When Ca<sub>4</sub>Tl<sub>3</sub>Sn (space group #123) is calculated with r²SCAN+rVV10 with HSE06's edges, the electron Schottky barrier in contact with GaN(10−10) from r2SCAN+rVV10 using HSE06 band edges is 1.42 eV and the r2SCAN+rVV10 p-type SBH with GaN(10−10) using band edges from HSE06 is 1.83 eV.

We ran r²SCAN+rVV10 with HSE06's edges on barium monogermanide (space group #63) (partner: GaN(10-10)) and found that its electron Schottky barrier in contact with GaN(10−10) from r2SCAN+rVV10 using HSE06 band edges is 0.93 eV and its r2SCAN+rVV10 p-type SBH with GaN(10−10) using band edges from HSE06 is 2.31 eV.

When CrB-type scandium monosilicide (partner: GaN(10-10), face: (1 1 1)) is calculated with r²SCAN+rVV10 with HSE06's edges, the electron Schottky barrier in contact with GaN(10−10) from r2SCAN+rVV10 using HSE06 band edges is 1.03 eV and the r2SCAN+rVV10 p-type SBH with GaN(10−10) using band edges from HSE06 is 2.22 eV.

When η-Ti3N2 (space group R-3m) (partner: GaN(10-10), face: (0 1 8)) is calculated with r²SCAN+rVV10 with HSE06's edges, the electron Schottky barrier in contact with GaN(10−10) from r2SCAN+rVV10 using HSE06 band edges is 1.32 eV and the r2SCAN+rVV10 p-type SBH with GaN(10−10) using band edges from HSE06 is 1.92 eV.